## Al4In2N5Sb in #156
MACE-MPA-0 (machine-learned potential) results
elastic modulus C11: 187.9 GPa
elastic modulus C12: 75.61 GPa
elastic modulus C13: 11.61 GPa
elastic modulus C33: 104.5 GPa
elastic modulus C44: -3.69 GPa

## Al5N3As2 in #160
PET-OMAD-S (machine-learned potential) results
elastic modulus C11: 121.2 GPa
elastic modulus C12: 61.49 GPa
elastic modulus C13: 48.07 GPa
elastic modulus C33: 177.3 GPa
elastic modulus C44: -115.9 GPa

## ordered AgIn0.5Ga0.5Se2 in #164
SevenNet-0 (machine-learned potential) results
elastic modulus C11: 47.03 GPa
elastic modulus C12: 31.59 GPa
elastic modulus C13: 33.24 GPa
elastic modulus C33: 168.6 GPa
elastic modulus C44: -3.26 GPa

## Mn2SrO8 in #164
PET-OMat-S+D3(BJ) (machine-learned potential) results
elastic modulus C11: 49.89 GPa
elastic modulus C12: 18.09 GPa
elastic modulus C13: 14.29 GPa
elastic modulus C33: 21.16 GPa
elastic modulus C44: -1.04 GPa

## Sr3Li2Zn2Sb4 in P-3m1
SOGGA results
elastic modulus C11: 87.33 GPa
elastic modulus C12: 21.38 GPa
elastic modulus C13: 25.29 GPa
elastic modulus C33: 57.47 GPa
elastic modulus C44: 0.58 GPa

## Nb2CuSb3 in #115
MACE-MPA-0 (machine-learned potential) results
elastic modulus C11: 146.7 GPa
elastic modulus C12: 160.7 GPa
elastic modulus C13: 90.64 GPa
elastic modulus C33: 221.1 GPa
elastic modulus C44: 73.13 GPa

## PoCl2 in #123, input space group Pmmm, No. 47
PET-MAD-S 1.6 (machine-learned potential) results
elastic modulus C11: 94.21 GPa
elastic modulus C12: 19.44 GPa
elastic modulus C13: 35.93 GPa
elastic modulus C33: 101.4 GPa
elastic modulus C44: -8.86 GPa
energy relative to the P4/mmm phase: 0.00 meV/atom

## TlAg2LiSe2 in #164
PBEsol results
remark: doubtful: the cell is unstable against strain in DFT
elastic modulus C11: 74.14 GPa
elastic modulus C12: 51.57 GPa
elastic modulus C13: 29.59 GPa
elastic modulus C33: 46.29 GPa
elastic modulus C44: 5.85 GPa

## AlRhCo2 in #123
MACE-MPA-0 (machine-learned potential) results
elastic modulus C11: 189.0 GPa
elastic modulus C12: 204.2 GPa
elastic modulus C13: 133.2 GPa
elastic modulus C33: 196.9 GPa
elastic modulus C44: 108.3 GPa

## Cd5Ag in #140
PET-OMat-S (machine-learned potential) results
remark: doubtful: the cell is unstable against strain in DFT
elastic modulus C11: 47.62 GPa
elastic modulus C12: 48.02 GPa
elastic modulus C13: 35.61 GPa
elastic modulus C33: 90.96 GPa
elastic modulus C44: 8.59 GPa

## Mn2Ni3 in I4/mmm
MACE-MPA-0 (machine-learned potential) results
remark: not the ground state; doubtful: it relaxed to a cell whose proportions differ from the given one's by over 8%
elastic modulus C11: 157.2 GPa
elastic modulus C12: 162.8 GPa
elastic modulus C13: 128.9 GPa
elastic modulus C33: 208.5 GPa
elastic modulus C44: 104.3 GPa

## iridium monosilicide in #221
PBEsol results
remark: doubtful: the cell is unstable against strain in DFT
elastic modulus C11: 116.7 GPa
elastic modulus C12: 345.7 GPa
elastic modulus C44: 96.13 GPa

## SnZn8 in #139
PET-OMat-S (machine-learned potential) results
remark: doubtful: the cell is unstable against strain in DFT
elastic modulus C11: 55.39 GPa
elastic modulus C12: 84.19 GPa
elastic modulus C13: 33.26 GPa
elastic modulus C33: 111.0 GPa
elastic modulus C44: -10.10 GPa

## ZrSi3C2Ge2 in #115
PET-MAD-S 1.6 (machine-learned potential) results
elastic modulus C11: 243.5 GPa
elastic modulus C12: 42.17 GPa
elastic modulus C13: 78.99 GPa
elastic modulus C33: 339.5 GPa
elastic modulus C44: -53.71 GPa

## D022 TaAl3 in I4/mmm
EAM (force field) results
elastic modulus C11: 116.1 GPa
elastic modulus C12: 156.6 GPa
elastic modulus C13: 92.47 GPa
elastic modulus C33: 110.4 GPa
elastic modulus C44: 33.24 GPa

## copper indium diselenide in #166
SevenNet-l3i5 (machine-learned potential) results
elastic modulus C11: 81.68 GPa
elastic modulus C12: 62.63 GPa
elastic modulus C13: 49.06 GPa
elastic modulus C33: 94.87 GPa
elastic modulus C44: 8.73 GPa

## BiGd4SbN4 in #123
MACE-MPA-0 (machine-learned potential) results
remark: doubtful: it relaxed to a cell whose proportions differ from the given one's by over 8%
elastic modulus C11: 75.25 GPa
elastic modulus C12: 35.08 GPa
elastic modulus C13: 26.25 GPa
elastic modulus C33: 62.20 GPa
elastic modulus C44: 9.52 GPa

## cesium tellurium bromide in #225, in the unit cell of Cs2TeI6
PBEsol results
elastic modulus C11: 5.01 GPa
elastic modulus C12: -0.07 GPa
elastic modulus C44: -0.26 GPa
Voigt–Reuss–Hill shear modulus: 1.87 GPa
Hill Young's modulus E_H: 4.42 GPa

## Sn4GaMg3Sr2 in #115
PET-MAD-S 1.6 (machine-learned potential) results
elastic modulus C11: 46.16 GPa
elastic modulus C12: 40.47 GPa
elastic modulus C13: 30.09 GPa
elastic modulus C33: 67.47 GPa
elastic modulus C44: -0.30 GPa

## BeMgLi2N2 in #160
PBEsol results
remark: doubtful: the cell is unstable against strain in DFT
elastic modulus C11: 138.3 GPa
elastic modulus C12: 143.8 GPa
elastic modulus C13: 58.99 GPa
elastic modulus C33: 234.5 GPa
elastic modulus C44: 90.51 GPa

## Al3Cr4Hf in #123
PBEsol results
elastic modulus C11: 216.0 GPa
elastic modulus C12: 100.2 GPa
elastic modulus C13: 93.56 GPa
elastic modulus C33: 209.7 GPa
elastic modulus C44: 115.0 GPa
Poisson's ratio (Voigt–Reuss–Hill average): 0.234

## sodium hydrogen selenide in #129
rev-vdW-DF2 results
remark: doubtful: the cell is unstable against strain in DFT
elastic modulus C11: -6.30 GPa
elastic modulus C12: 47.65 GPa
elastic modulus C13: 1.63 GPa
elastic modulus C33: 16.25 GPa
elastic modulus C44: -5.25 GPa

## InCu2Ni2Sb in #187
PBEsol results
remark: doubtful: the cell is unstable against strain in DFT
elastic modulus C11: 66.30 GPa
elastic modulus C12: 269.4 GPa
elastic modulus C13: 84.46 GPa
elastic modulus C33: 241.9 GPa
elastic modulus C44: 22.40 GPa

## SrSb2O4 in R-3m
rev-vdW-DF2 results
remark: doubtful: the cell is unstable against strain in DFT
elastic modulus C11: 102.7 GPa
elastic modulus C12: 94.29 GPa
elastic modulus C13: 16.71 GPa
elastic modulus C33: 41.44 GPa
elastic modulus C44: -6.64 GPa